DFT results

formula & space group & theory & computed direct band gap [eV] \\
\hline
Ir₄P₄Te₃S & R3, rhombohedral & r2SCAN+D3(BJ) & 1.667 \\